Calculated properties

r²SCAN + Boltzmann transport with electron-phonon scattering gives TiAl3-type Ga<sub>3</sub>Nb (remark: this method missed its lab check on Hall coefficients for a constant mean free path) a weak-field ordinary Hall coefficient at 295 K with the magnetic field along the a axis of -21.6 ×10⁻¹⁰ m³/C, a weak-field ordinary Hall constant at 295 K for a c-axis field (positive if hole-like) of 89.6 ×10⁻¹⁰ m³/C, a direction-averaged initial slope dρ_H/dB of the ordinary Hall resistivity at 295 K (negative if electron-like) of 15.5 ×10⁻¹⁰ m³/C and a phonon-limited μ<sub>H</sub> at 295 K (from directional averages) of 64 cm2/V·s.
r²SCAN with spin–orbit coupling + Boltzmann transport with a constant relaxation time gives LuNiBC [P4/nmm] (r2SCAN structure) (remark: the same calculation in r2SCAN missed its lab check on Hall coefficients for a constant mean free path; a component's sign depends on the scattering that is assumed) a weak-field ordinary Hall coefficient at 295 K with the magnetic field along the a axis of -6.78 ×10⁻¹⁰ m³/C, a weak-field ordinary Hall constant at 295 K for a c-axis field (positive if hole-like) of -0.957 ×10⁻¹⁰ m³/C and a direction-averaged initial slope dρ_H/dB of the ordinary Hall resistivity at 295 K (negative if electron-like) of -4.84 ×10⁻¹⁰ m³/C.
r²SCAN + Boltzmann transport with a constant mean free path predicts that AlB2-type HfB<sub>2</sub> (r2SCAN structure) (remark: this method missed its lab check) has a weak-field ordinary Hall coefficient at 295 K with the magnetic field along the a axis of -17.0 ×10⁻¹⁰ m³/C, a weak-field ordinary Hall constant at 295 K for a c-axis field (positive if hole-like) of -10.1 ×10⁻¹⁰ m³/C and a direction-averaged initial slope dρ_H/dB of the ordinary Hall resistivity at 295 K (negative if electron-like) of -14.7 ×10⁻¹⁰ m³/C.
PBEsol + Boltzmann transport with a constant relaxation time gives La2AuP2O [C2/m] (r2SCAN structure, axes b < c < a) (remark: the same calculation in r2SCAN missed its lab check on Hall coefficients for a constant mean free path; its Fermi surface is small, so slight doping could change this greatly; it has a gap, or nearly one, in some functional, so may be no metal; a component's sign depends on the scattering that is assumed; so anisotropic that a polycrystal's value can lie far from the mean) a direction-averaged initial slope dρ_H/dB of the ordinary Hall resistivity at 295 K (negative if electron-like) of -47.7 ×10⁻¹⁰ m³/C.
PBEsol + Boltzmann transport with a constant relaxation time gives NiTiGe [Pnma] (r2SCAN structure, axes b < a < c) (remark: the same calculation in r2SCAN missed its lab check on Hall coefficients for a constant mean free path; so anisotropic that a polycrystal's value can lie far from the mean) a weak-field ordinary Hall coefficient at 295 K with the magnetic field along the a axis of -137 ×10⁻¹⁰ m³/C, a 295 K ordinary Hall coeff. (low field, B along b, − for electrons, + for holes) of 43.8 ×10⁻¹⁰ m³/C, a weak-field ordinary Hall constant at 295 K for a c-axis field (positive if hole-like) of 40.6 ×10⁻¹⁰ m³/C and a direction-averaged initial slope dρ_H/dB of the ordinary Hall resistivity at 295 K (negative if electron-like) of -17.6 ×10⁻¹⁰ m³/C.
PBEsol + Boltzmann transport with a constant mean free path gives HgK [P-1] (r2SCAN structure, axes a < b < c) (remark: the same calculation in r2SCAN missed its lab check; a component's sign depends on the scattering that is assumed; so anisotropic that a polycrystal's value can lie far from the mean) a direction-averaged initial slope dρ_H/dB of the ordinary Hall resistivity at 295 K (negative if electron-like) of -2.95 ×10⁻¹⁰ m³/C.
HSE06 + Boltzmann transport with a constant mean free path gives β-Ni<sub>3</sub>Sb (r2SCAN structure) (remark: the same calculation in r2SCAN missed its lab check; the lattice has imaginary phonons at 295 K in one or more functionals) an ordinary low-field Hall coefficient R<sub>H</sub> at 295 K (negative for electrons) of 0.155 ×10⁻¹⁰ m³/C.
PBEsol + Boltzmann transport with a constant mean free path gives Zr3O [P6322] (r2SCAN structure) (remark: the same calculation in r2SCAN missed its lab check; a component's sign depends on the scattering that is assumed; so anisotropic that a polycrystal's value can lie far from the mean) a weak-field ordinary Hall coefficient at 295 K with the magnetic field along the a axis of -0.958 ×10⁻¹⁰ m³/C, a weak-field ordinary Hall constant at 295 K for a c-axis field (positive if hole-like) of 12.0 ×10⁻¹⁰ m³/C and a direction-averaged initial slope dρ_H/dB of the ordinary Hall resistivity at 295 K (negative if electron-like) of 3.35 ×10⁻¹⁰ m³/C.
r²SCAN + Boltzmann transport with a constant mean free path predicts that Re<sub>2</sub>P [Pnma] (r2SCAN structure, axes b < a < c) (remark: this method missed its lab check) has a weak-field ordinary Hall coefficient at 295 K with the magnetic field along the a axis of -1.51 ×10⁻¹⁰ m³/C, a 295 K ordinary Hall coeff. (low field, B along b, − for electrons, + for holes) of -1.72 ×10⁻¹⁰ m³/C, a weak-field ordinary Hall constant at 295 K for a c-axis field (positive if hole-like) of 0.688 ×10⁻¹⁰ m³/C and a direction-averaged initial slope dρ_H/dB of the ordinary Hall resistivity at 295 K (negative if electron-like) of -0.847 ×10⁻¹⁰ m³/C.
r²SCAN with spin–orbit coupling + Boltzmann transport with a constant mean free path predicts that TlLu<sub>3</sub>C [Pm-3m] (r2SCAN structure) (remark: the same calculation in r2SCAN missed its lab check; its Fermi surface is small, so slight doping could change this greatly) has an ordinary low-field Hall coefficient R<sub>H</sub> at 295 K (negative for electrons) of -319 ×10⁻¹⁰ m³/C.
HSE06 + Boltzmann transport with a constant relaxation time predicts that Bi<sub>2</sub>Rb [Fd-3m] (r2SCAN structure) (remark: the same calculation in r2SCAN missed its lab check on Hall coefficients for a constant mean free path; without dispersion, so weakly bound layers or chains may lie too far apart) has an ordinary low-field Hall coefficient R<sub>H</sub> at 295 K (negative for electrons) of -0.713 ×10⁻¹⁰ m³/C.
LAK + Boltzmann transport with a constant relaxation time gives Zr<sub>3</sub>Te [I-4] (r2SCAN structure) (remark: the same calculation in r2SCAN missed its lab check on Hall coefficients for a constant mean free path) a weak-field ordinary Hall coefficient at 295 K with the magnetic field along the a axis of -0.752 ×10⁻¹⁰ m³/C, a weak-field ordinary Hall constant at 295 K for a c-axis field (positive if hole-like) of 10.7 ×10⁻¹⁰ m³/C and a direction-averaged initial slope dρ_H/dB of the ordinary Hall resistivity at 295 K (negative if electron-like) of 3.07 ×10⁻¹⁰ m³/C.
HSE06 + Boltzmann transport with a constant mean free path predicts that Cu<sub>4</sub>LaP<sub>3</sub> [P4/nmm] (r2SCAN structure) (remark: the same calculation in r2SCAN missed its lab check; a component's sign depends on the scattering that is assumed) has a weak-field ordinary Hall coefficient at 295 K with the magnetic field along the a axis of 17.4 ×10⁻¹⁰ m³/C, a weak-field ordinary Hall constant at 295 K for a c-axis field (positive if hole-like) of 6.89 ×10⁻¹⁰ m³/C and a direction-averaged initial slope dρ_H/dB of the ordinary Hall resistivity at 295 K (negative if electron-like) of 13.9 ×10⁻¹⁰ m³/C.
r²SCAN with spin–orbit coupling + Boltzmann transport with a constant relaxation time predicts that ReSi [P213] (r2SCAN structure) (remark: the same calculation in r2SCAN missed its lab check on Hall coefficients for a constant mean free path; the mean Hall coefficient's sign depends on the scattering that is assumed) has an ordinary low-field Hall coefficient R<sub>H</sub> at 295 K (negative for electrons) of 0.169 ×10⁻¹⁰ m³/C.
LAK + Boltzmann transport with a constant relaxation time gives distorted 1T-NbTe<sub>2</sub> (r2SCAN structure, axes b < c < a) (remark: the same calculation in r2SCAN missed its lab check on Hall coefficients for a constant mean free path; without dispersion, so weakly bound layers or chains may lie too far apart; so anisotropic that a polycrystal's value can lie far from the mean) a direction-averaged initial slope dρ_H/dB of the ordinary Hall resistivity at 295 K (negative if electron-like) of 4.18 ×10⁻¹⁰ m³/C.
r²SCAN + Boltzmann transport with a constant mean free path predicts that FeSi-type RhSi (r2SCAN structure) (remark: this method missed its lab check; the mean Hall coefficient's sign depends on the scattering that is assumed; the bands' parts of the mean Hall coefficient nearly cancel, so unequal scattering could change even its sign) has an ordinary low-field Hall coefficient R<sub>H</sub> at 295 K (negative for electrons) of 1.62 ×10⁻¹⁰ m³/C.